Simulation summary

We ran HSE06+D3 on a 2D form of Hf4SSe6Te (#8) (layer number N = 1) and found that its calculated band gap Eg is 0.88 eV.
When a substitutional Zr impurity at the Ga site (Zr_{Ga}) (4-fold site) in Ga2Ca2O5 (#46) (1 out of 8) is calculated with WC, the calculated max. energy gap near EF is 2.140 eV and the calculated highest occupied to lowest unoccupied eigenvalue gap is 0.000 eV.
When a substitutional Ca impurity at the La site (Ca_{La}) in AlZnLa3S7 (#173) (1 out of 12) is calculated with r2SCAN, the unit-cell edge length a is 10.27 angstrom, the unit-cell parameter c is 6.102 angstrom, the ⟨dNN⟩ (dopant site, 10-fold coordination) is 3.145 angstrom and the ΔV/V (per-atom volumes) is -0.542 %.
When the Ag2CaS2(11-20) surface (#164) (8.3 Å thick film) is calculated with LDA, the VBM depth below vacuum is 4.98 eV.